formula	space group	system	functional	remark	relative energy vs. the Cm ordering with 71% heteroatomic pairs [meV/atom]
monoclinic AlGaInP3	Cc	-	LDA	doubtful: it includes the strain energy of another functional's geometry	-0.986
InGaAlAs3	Pmn21	-	PBEsol	doubtful: it includes the strain energy of another functional's geometry	-1.648
monoclinic ZnHgCdTe3	Cm	Cm ordering, 57% unlike pairs	PBE	-	-0.350
monoclinic Cd3SSeTe	Cc	-	PBE	doubtful: it includes the strain energy of another functional's geometry	-0.493